rhombohedral Sc3VIr4 (No. 166) | SevenNet-0 (machine-learned potential) | compression modulus: 177 GPa
trigonal Ir7Fe2 (No. 162) | PET-OMat-S (machine-learned potential) (remark: not the ground state) | compression modulus: 121 GPa